Simulation summary

| compound | symmetry | system | functional | result |
|---|---|---|---|---|
| Hf4CN | Cmmm | (100) surface, 11.4 Å film | PBEsol | density of electronic states g(E) within roughly 0.2 eV on either side of the Fermi level 0.668 states/eV per atom |
| tetragonal Cd1 O2 Zn1 | P4/mmm, no. 123 | - | LDA+U | density of electronic states g(E) within roughly 0.2 eV on either side of the Fermi level 0.117 states/eV per atom |
| HfTiMo2Si4 | C2/m | - | optB88-vdW | density of electronic states g(E) within roughly 0.2 eV on either side of the Fermi level 0.280 states/eV per atom |
| tetragonal Ag1 Al2 Co1 | P4/mmm, no. 123 | - | PBEsol | density of electronic states g(E) within roughly 0.2 eV on either side of the Fermi level 0.358 states/eV per atom; average band velocity magnitude at E_F 5.987 10⁵ m/s; spin polarization near E_F 4.47 %; highest spin magnetic moment among all atomic sites 0.534 μ_B |
| InSb | P4/nmm | - | PBE+D3(BJ) | density of electronic states g(E) within roughly 0.2 eV on either side of the Fermi level 0.262 states/eV per atom; average band velocity magnitude at E_F 6.338 10⁵ m/s |
| WMoO4 | Cmmm | - | PBEsol | density of electronic states g(E) within roughly 0.2 eV on either side of the Fermi level 0.286 states/eV per atom |
| C1 Ti1 | - | film with its surfaces parallel to the (001) planes, approximately 13 Å thick, with Zr on the outermost Ti sites | PBEsol | density of electronic states g(E) within roughly 0.2 eV on either side of the Fermi level 0.198 states/eV per atom |
| monoclinic C2 Nb1 Ta1 | C2/m, no. 12 | (010) face, slab thickness = 4.7 Å | PBE | density of electronic states g(E) within roughly 0.2 eV on either side of the Fermi level 0.590 states/eV per atom |
| monoclinic Al1 Cr1 Mn1 Sb1 | P21, no. 4 | - | optB88-vdW | density of electronic states g(E) within roughly 0.2 eV on either side of the Fermi level 0.793 states/eV per atom; spin polarization near E_F 8.01 %; highest spin magnetic moment among all atomic sites 2.078 μ_B |
| monoclinic Ge5 Nb1 Si1 W2 | Cm, no. 8 | - | LDA | density of electronic states g(E) within roughly 0.2 eV on either side of the Fermi level 0.316 states/eV per atom |
| orthorhombic CoP | - | (100) face, slab thickness = 12.5 Å | PBEsol | density of electronic states g(E) within roughly 0.2 eV on either side of the Fermi level 0.582 states/eV per atom |
| B2 Y1 | - | film with its surfaces parallel to the (11-20) planes, around 10 Å in thickness | PBEsol | density of electronic states g(E) within roughly 0.2 eV on either side of the Fermi level 0.478 states/eV per atom |